DFT results

Within r2SCAN, Ba6RhPd2Pt (R3) is found to have a second-order elastic constant C11 of 38.2 GPa, a second-order elastic constant C12 of 20.8 GPa, a second-order elastic constant C13 of 20.3 GPa, a second-order elastic constant C33 of 34.1 GPa, a second-order elastic constant C44 of 12.0 GPa and a second-order elastic constant C14 of -1.0 GPa.
Within r2SCAN+U, CaCo3V4O12 (P1) is found to have a second-order elastic constant C11 of 363 GPa, a second-order elastic constant C12 of 143 GPa, a second-order elastic constant C13 of 144 GPa, a second-order elastic constant C22 of 345 GPa, a second-order elastic constant C23 of 138 GPa and a second-order elastic constant C33 of 347 GPa.
SrGa2Bi (P21/m) was studied in r2SCAN+rVV10, where its second-order elastic constant C44 equals 17.3 GPa, its second-order elastic constant C55 equals 14.2 GPa, its second-order elastic constant C66 equals 25.1 GPa, its second-order elastic constant C15 equals 3.3 GPa, its second-order elastic constant C25 equals 7.4 GPa and its second-order elastic constant C35 equals 10.1 GPa.
Within r2SCAN, La2GaSi (Amm2) is found to have a second-order elastic constant C11 of 117 GPa, a second-order elastic constant C12 of 33.0 GPa, a second-order elastic constant C13 of 25.1 GPa, a second-order elastic constant C22 of 106 GPa, a second-order elastic constant C23 of 41.8 GPa and a second-order elastic constant C33 of 113 GPa.
Within r2SCAN+rVV10, FeIn2Te3Se (P1) is found to have a second-order elastic constant C11 of 40.4 GPa, a second-order elastic constant C12 of 24.5 GPa, a second-order elastic constant C13 of 25.2 GPa, a second-order elastic constant C22 of 45.3 GPa, a second-order elastic constant C23 of 23.9 GPa and a second-order elastic constant C33 of 41.2 GPa.
LaNiCuZn (R3m) was studied in r2SCAN, where its second-order elastic constant C11 equals 141 GPa, its second-order elastic constant C12 equals 67.5 GPa, its second-order elastic constant C13 equals 53.5 GPa, its second-order elastic constant C33 equals 114 GPa, its second-order elastic constant C44 equals 18.0 GPa and its second-order elastic constant C14 equals -4.3 GPa.
CaMn2HfO6 (R3) was studied in r2SCAN+U, where its second-order elastic constant C15 equals 8.3 GPa.
Pd8SbAs2 (C2/m) was studied in r2SCAN, where its second-order elastic constant C44 equals 30.6 GPa, its second-order elastic constant C55 equals 26.3 GPa, its second-order elastic constant C66 equals 50.8 GPa, its second-order elastic constant C15 equals -14.3 GPa, its second-order elastic constant C25 equals 9.7 GPa and its second-order elastic constant C35 equals 1.0 GPa.